At the r2SCAN+rVV10 level, As$_2$O$_2$Se [P1, No. 1] shows an elastic shear modulus of 10 GPa and an elastic modulus of 25 GPa.
According to r2SCAN+rVV10, AlGe$_2$Si$_2$As [Pmn2$_1$, No. 31] has an elastic shear modulus of 55 GPa and an elastic modulus of 136 GPa.
At the DFT-r2SCAN level, Sr$_6$Sn$_2$NH [Fm$\bar{3}$m, No. 225] shows an elastic shear modulus of 32 GPa and an elastic modulus of 74 GPa.
At the r2SCAN+rVV10 level, Ba2PtIn2BiAs2 [P3m1] shows an elastic shear modulus of 23 GPa and an elastic modulus of 59 GPa.
At the r2SCAN+rVV10 level, InAl4As5 [C2221] shows an elastic shear modulus of 41 GPa and an elastic modulus of 103 GPa.
According to DFT-r2SCAN, LiYB$_4$ [Cmmm, No. 65] has an elastic shear modulus of 111 GPa and an elastic modulus of 267 GPa.
According to r2SCAN+rVV10, CdZrSnS4 [Imma] has an elastic shear modulus of 22 GPa and an elastic modulus of 59 GPa.
According to DFT (LDA), rocksalt YTe has an elastic shear modulus of 27 GPa and an elastic modulus of 73 GPa.
At the r2SCAN+rVV10 level, BiMgZnAlTe$_2$ [P3m1, No. 156] shows an elastic shear modulus of 20 GPa and an elastic modulus of 51 GPa.
At the DFT-r2SCAN level, LiY$_2$Mg$_2$AlB$_{12}$ [Pmc2$_1$, No. 26] shows an elastic shear modulus of 153 GPa and an elastic modulus of 351 GPa.
At the DFT-r2SCAN level, CaNiBN [P4/nmm, No. 129] shows an elastic shear modulus of 81 GPa and an elastic modulus of 204 GPa.
At the DFT-r2SCAN level, CsGaP2 [P21] shows an elastic shear modulus of 21 GPa and an elastic modulus of 52 GPa.
At the DFT-r2SCAN level, TiNb$_3$Al$_{20}$ [P312, No. 149] shows an elastic shear modulus of 59 GPa and an elastic modulus of 151 GPa.
At the r2SCAN+rVV10 level, Ir$_6$Ga$_2$B [I4/m, No. 87] shows an elastic shear modulus of 81 GPa and an elastic modulus of 224 GPa.
According to r2SCAN+rVV10, ZnB4N4 [P-6m2, No. 187] has an elastic shear modulus of 87 GPa and an elastic modulus of 211 GPa.
At the DFT-r2SCAN level, Y$_5$Ni$_4$AuSnSb$_4$ [I$\bar{4}$, No. 82] shows an elastic shear modulus of 55 GPa and an elastic modulus of 138 GPa.